With r2SCAN with HSE06 band edges, we obtain for a Tiᵢ center in cuprite (copper(I) oxide) (remark: a lower state may be missing; a charge may not be stable; an unsure finite-size correction) a zero-phonon transition energy for electron capture by the q = +3 defect of 1.76 eV, a relaxation energy for electron capture in charge state +3 of 0.47 eV, a mean phonon energy ħω for electron capture at q = +3 of 12 meV, a lower bound on the electron–phonon coupling strength (Huang–Rhys S) for electron capture at defect charge +3 of 38.7, a classical energy barrier to non-radiative electron capture by the defect in charge state +3 of 0.89 eV and a free-to-bound emission linewidth at room temperature (electron capture in charge state +3) of 0.37 eV. With PBEsol, we obtain for nickel (space group Fm3̄m, No. 225) (sheared along [112̄] on (111), cell otherwise free to relax) a relative volume change at 15.8% shear strain of 0.6 % and a relative volume change at 17.5% shear strain of 0.6 %. With LAK + Boltzmann transport with a constant mean free path, we obtain for L12 NbRu₃ (space group Pm3̄m, No. 221) (r2SCAN lattice parameters and atomic positions) (remark: the same calculation in r2SCAN missed its lab check) an ordinary R_H (295 K, B → 0) of 0.769 ×10⁻¹⁰ m³/C. With optB88-vdW//r2SCAN+rVV10, we obtain for the reaction O-H* + Ru(acac)3 → O-Ru(acac)2* + Hacac (Ru(acac)3 = tris(acetylacetonato)ruthenium) at a full inhibitor layer of (dimethylamino)trimethylsilane (bound by SiMe3(NMe2) + H* → SiC3H9* + C2H7N; 0.7 per nm²) on amorphous SiO₂ with a methylated surface, used as a model of SiOCH, having 2.8 Si-CH₃ and 1.4 OH per square nanometer (1.45 nm² periodic slab model) (remark: not checked against measurements; one patch of a glass that a learned potential made; the slab may have a lower form) a ΔE_rxn (separated reactants → adsorbed products) of 0.09 eV. With ωB97M-V//ωB97X-D3(BJ), we obtain for the gas-phase reaction SiHCl₃ + HN(CH₃)₂ → SiHCl₂N(CH₃)₂ + HCl a reaction enthalpy ΔH_r (298 K) of 13.9 kJ/mol, a Gibbs free energy of reaction at 100 °C and 1 bar of 17.8 kJ/mol, a Gibbs free energy of reaction at 200 °C and 1 bar of 19.2 kJ/mol, a Gibbs free energy of reaction at 300 °C and 1 bar of 20.5 kJ/mol and a Gibbs free energy of reaction at 400 °C and 1 bar of 21.7 kJ/mol. With LDA, we obtain for wz-Al₀.₇₅Sc₀.₂₅N with a cation-site Y concentration of 8.33% ((0001) film, 0% epitaxial strain, one Al₃₂Sc₁₂Y₄N₄₈ SQS supercell, single-domain state) (remark: not checked against measurements) an e33 of 2.65 C m⁻², an e31 of -0.80 C m⁻², an e15 of -0.33 C m⁻² and an effective thin-film piezoelectric coefficient e31,f of -2.53 C m⁻². With r2SCAN+rVV10, we obtain for the short-circuited Au/o-Hf₀.₅Zr₀.₅O₂/Au heterostructure (polar Pca2_1 phase, all layers (111)-oriented) (6 cation layers, ordered alloy, fcc Au strained to match the film, abrupt interfaces, single domain, polarization referenced to cubic fluorite, layers numbered along the polarization direction) (remark: not checked against measurements; the electrode is strained by up to 7.2%; an electrode reconstructed) a cation–anion polar displacement along the film normal in cation plane 1 of 0.14 Å, a cation–anion polar displacement along the film normal in cation plane 2 of 0.15 Å, a cation–anion polar displacement along the film normal in cation plane 3 of 0.15 Å, a cation–anion polar displacement along the film normal in cation plane 4 of 0.15 Å, a cation–anion polar displacement along the film normal in cation plane 5 of 0.15 Å and a cation–anion polar displacement along the film normal in cation plane 6 of 0.17 Å. With B2GP-PLYP-D3(BJ)//ωB97X-D3(BJ), we obtain for electron-induced dipolar dissociation (DD) of an isolated V(NH₂) molecule into V⁺ and [NH₂]⁻ (remark: not checked against measurements) a 0 K thermochemical threshold energy of 9.27 eV.